First-principles data

* interstitial hydrogen close to the interface of a-HfO2 on 1L WSe2, 0.4 Å into the monolayer WSe2 from interface 2, bonded to 1 O at charge +1, bonded to 2 Hf at charge -1, Fermi level at the VBM of monolayer WSe2, against H2 molecules: HSE06+D3(BJ) (remark: one site in one model; not checked against measurements) ΔHf (q = +1) -1.57 eV, ΔHf (q = 0) 1.98 eV
* gas-phase conversion of Al(NH2)F2 to Al(NH2)2F via protonolysis by NH3 with release of HF: collision-limit rate theory on PW6B95-D3(BJ)//ωB97X-D3(BJ) (remark: the same calculation in ωB97M-V missed its lab check on rates; no saddle was found, and the real rate may be far lower; the pair may be trapped as a complex) log10 rate constant (upper bound, cm3 molecule-1 s-1, 100 °C, high-P limit) -22.3, log10 rate constant (upper bound, cm3 molecule-1 s-1, 200 °C, high-P limit) -19.5, log10 rate constant (upper bound, cm3 molecule-1 s-1, 300 °C, high-P limit) -17.6, log10 rate constant (upper bound, cm3 molecule-1 s-1, 400 °C, high-P limit) -16.3
* 4H-SiC, Ga incorporated on the Si sublattice paired with Ti incorporated on the Si sublattice, 4H polytype, charge 0, spin 1/2, on the hexagonal site of Si and the quasi-cubic site of Si, about Cs symmetry, nucleus: Ga with 4 C at 1.98 to 2.05 Å, part of the defect, 2.02 Å from the atom with the most spin: DD-PBE0 on HSE06 geometries (remark: probably depends on the cell's size) ⁶⁹Ga nuclear quadrupole coupling eQV_zz/h 21.3 MHz, Voronoi spin population of the atom 0.026 electrons
* the reaction CH3* → CH2* + H* on Al-terminated Al3Ta(110) precovered with 8.6 CH3 per nm², 1.4 nm² cell: harmonic transition-state theory on rev-vdW-DF2 (remark: this method missed its lab check on clean surfaces' barriers; the layer has a lower arrangement that the search missed; the layer rearranges into a higher form than its reference, and a lower one may exist; a lower path, on which other bonds change too, may exist; the barrier may be too low, as DFT didn't follow the whole path) log10 kf(200 °C) in s⁻¹ 5.6, log10 kf(300 °C) in s⁻¹ 6.9, log10 kf(400 °C) in s⁻¹ 7.8
* Si2N2O, silicon recoil atom, sinoite structure, c < b < a, PKA with 3 N and 1 O nearest neighbours, 200 atoms at 0 K, launch direction [-1 -0.34 0.94] lying 36° from the nearest bond, closest pass 0.9 Å to the N atom 3.8 Å ahead, a single trajectory at a recoil energy of 32.6 eV: r2SCAN (remark: not checked against measurements) maximum potential energy along the trajectory relative to the perfect crystal 25.88 eV
* α-cristobalite SiO2(101) with 4.9 single silanols per nm², gain peak (mostly the antisymmetric deformation of CH3 bonded to C; the higher in wavenumber of 2 such) in the infrared difference spectrum (after less before, reacting groups only, field normal to the surface, 20 cm-1 line width) of the step O-H* + Hf(MeCp)2Me(OMe) → O-Hf(MeCp)2Me* + MeOH, 1.6 nm² cell: r2SCAN+rVV10 (remark: such values missed their lab check in r2SCAN+rVV10; the product may have lower forms) ν̃_harm 1493 cm⁻¹
* N on O's site near the interface of Al2O3 on GaN(0001), 1.8 Å into the amorphous Al2O3 from interface 2, the N face, (000-1), of GaN against Al2O3, at a site bonded to 3 Al, Fermi level at the VBM of GaN, against N2 molecules and O2 molecules: HSE06 (remark: one site in one model; the defect moves or rebonds away from this site; not checked against measurements) ΔHf (q = -1) 6.32 eV
* the aqueous cleavage of the Ti-O bond of TiF3-OSi(OH)3 (a cluster model of a silicate of Ti) by acid hydrolysis with H3O⁺, 3 further explicit waters, etchant at 1 mol/L, hydrolysis: PBE0-D3(BJ)/SMD//B3LYP-D4 (remark: this method missed its lab check; the metal has fewer neighbors than in many solids, so may react far more easily than its film; the metal may hold too few waters; ωB97M-V's barriers on metals are below measured ones; forms with a further bridge, which can be much lower, were left out) effective activation Gibbs energy at 25 °C (maximum rise above the lowest preceding minimum, reactants included) 48.1 kJ/mol, common logarithm of the transition-state theory (TST) rate per bond per second in 1 molar etchant at 25 °C 4.4